| Crystal | Symmetry | Case | Functional | Result |
|---|---|---|---|---|
| MoCo2Al | Fm-3m | -1.5% uniaxial strain along [001] | r²SCAN | mean density of states in a window of roughly ±0.2 eV centred on E_F 0.552 states/eV per atom; mean Fermi speed 3.162 10⁵ m/s; spin polarization P close to the Fermi level 92.03 %; maximum site-projected spin moment 1.320 μB |
| Pd2Ni5 | C2/m | spins ferromagnetic | LDA | mean density of states in a window of roughly ±0.2 eV centred on E_F 1.675 states/eV per atom; spin polarization P close to the Fermi level -77.60 %; maximum site-projected spin moment 0.714 μB |
| PbGe | I-4m2 | on the lattice of PbSn | GGA-PBE | mean density of states in a window of roughly ±0.2 eV centred on E_F 0.682 states/eV per atom; mean Fermi speed 9.900 10⁵ m/s |
| PtNi3Ge4 | Pm | -1% biaxial strain in the (100) plane | GGA-PBE | mean density of states in a window of roughly ±0.2 eV centred on E_F 0.342 states/eV per atom; strain-induced change in total energy 1.550 meV/atom; average in-plane normal stress (+ tensile, − compressive) -1.710 GPa |